Simulation summary

r2SCAN+U+rVV10 shifted to the HSE06 gap gives CsSrVI6 (C2) a long-wavelength limit of the optical refractive index n∞ of 1.90, an optical dielectric constant of 3.61, a refractive index at a wavelength of 589 nm of 2.12, a birefringence Δn at long wavelengths of 0.036, a birefringence value (Δn) at λ = 589 nm of 0.298 and a threshold energy for direct absorption of 1 per micrometer of 2.14 eV.

r2SCAN+rVV10 shifted to the HSE06 gap predicts that AgBi2SbS6 (R3, #146) has a long-wavelength limit of the optical refractive index n∞ of 3.21, an optical dielectric constant of 10.3, a refractive index at a wavelength of 589 nm of 3.44, a birefringence Δn at long wavelengths of 0.137, a birefringence value (Δn) at λ = 589 nm of 0.064 and a threshold energy for direct absorption of 1 per micrometer of 1.47 eV.

r2SCAN+rVV10 shifted to the HSE06 gap gives C17H11Cl2N3O (P-1, #2) a long-wavelength limit of the optical refractive index n∞ of 1.88, an optical dielectric constant of 3.53, a refractive index at a wavelength of 589 nm of 2.00, a birefringence Δn at long wavelengths of 0.499, a birefringence value (Δn) at λ = 589 nm of 0.692 and a threshold energy for direct absorption of 1 per micrometer of 3.19 eV.

r2SCAN+rVV10 shifted to the HSE06 gap predicts that C6H4CsNO3 (P21/c, #14) has a long-wavelength limit of the optical refractive index n∞ of 1.74, an optical dielectric constant of 3.04, a refractive index at a wavelength of 589 nm of 1.80, a birefringence Δn at long wavelengths of 0.277, a birefringence value (Δn) at λ = 589 nm of 0.340 and a Vd of 18.

r2SCAN shifted to the HSE06 gap predicts that Tl3WO3F3 (R3) has a long-wavelength limit of the optical refractive index n∞ of 2.02, an optical dielectric constant of 4.10, a refractive index at a wavelength of 589 nm of 2.09, a birefringence Δn at long wavelengths of 0.097, a birefringence value (Δn) at λ = 589 nm of 0.109 and a Vd of 22.

r2SCAN+rVV10 shifted to the HSE06 gap gives ThP2S6 (P42/m) a long-wavelength limit of the optical refractive index n∞ of 2.30, an optical dielectric constant of 5.28, a refractive index at a wavelength of 589 nm of 2.41, a birefringence Δn at long wavelengths of 0.155, a birefringence value (Δn) at λ = 589 nm of 0.174 and a Vd of 16.

r2SCAN+rVV10 shifted to the HSE06 gap gives K3NaSn3Se8 (P4/nbm, #125) a long-wavelength limit of the optical refractive index n∞ of 2.37, an optical dielectric constant of 5.63, a refractive index at a wavelength of 589 nm of 2.61, a birefringence Δn at long wavelengths of 0.202, a birefringence value (Δn) at λ = 589 nm of 0.259 and a threshold energy for direct absorption of 1 per micrometer of 2.50 eV.

r2SCAN shifted to the HSE06 gap gives Au2(Se2O5)(SeO3)2 (C2/c, #15) a long-wavelength limit of the optical refractive index n∞ of 2.07, an optical dielectric constant of 4.29, a refractive index at a wavelength of 589 nm of 2.16, a birefringence Δn at long wavelengths of 0.191, a birefringence value (Δn) at λ = 589 nm of 0.223 and a Vd of 15.